With r2SCAN, we obtain for a Ga atom (bonded to 4 O; 3.58 Å from the defect) at an O vacancy holding two H (charge +2; as one H on metal and a hydroxyl; the missing O was bonded to 2 In and 1 Ga; nearest metals Ga at 1.8 Å, In at 2.3 Å, In at 2.4 Å, Ga at 3.2 Å and In at 3.4 Å) in amorphous InGaZnO4 of low density (5.24 g/cm³) (remark: such values missed their lab check; a learned potential made the glass) a gallium-71 quadrupolar coupling C_Q of 23.4 MHz and an asymmetry parameter of the nuclear quadrupole interaction of 0.87.